Simulation summary

- monoclinic Rh₂NiCu₅ [C2/m, No. 12]: PBEsol magnetic moment per atom 0.06 μB/atom